Computed values

Crystal; Theory; Remark; Cahill-Pohl minimum thermal conductivity at 300 K [W/(m K)]; Cahill-Pohl minimum thermal conductivity at high temperature [W/(m K)]; Longitudinal speed of sound [km/s]; Transverse speed of sound [km/s]
(Bi2O3)0.318(La2O3)0.233(WO3)0.295(TeO2)0.155 glass; r2SCAN+rVV10; a learned potential made the glass; 0.49; 0.51; 2.92; 1.57
amorphous Zn71In29 oxide; r2SCAN+rVV10; a learned potential made the glass; 0.93; 1.0; 5.04; 2.49
(HfO2)0.846(La2O3)0.099(SiO2)0.055 glass; r2SCAN+rVV10; a learned potential made the glass; 0.87; 0.96; 4.73; 2.38
(Al2O3)0.4(Ta2O5)0.138(TiO2)0.262(SiO2)0.2 glass; r2SCAN+rVV10; a learned potential made the glass; 1.2; 1.4; 6.17; 3.33
amorphous C52Si24N14O10 at 2.413 g/cm³; r2SCAN+rVV10; a learned potential made the glass; 1.5; 2.3; 9.50; 5.54
amorphous Sb15Te65S20; r2SCAN+rVV10; "a learned potential made the glass; its conductivities tend to be high"; 0.24; 0.24; 2.20; 1.17
Ge44Se56 glass; r2SCAN+rVV10; "a learned potential made the glass; its conductivities tend to be high"; 0.32; 0.33; 2.59; 1.40
(ZnO)0.681(WO3)0.22(Ga2O3)0.099 glass; r2SCAN+rVV10; a learned potential made the glass; 0.80; 0.87; 4.20; 2.18